{"formula": "tantalum diboride", "sg": "R3̄m", "xc": "PET-OMAD-S (machine-learned potential)", "heat of formation [eV per atom]": -0.4, "experimental value": "TaB2 (hexagonal, P6/mmm): formation enthalpy = -209.3 kJ/mol"}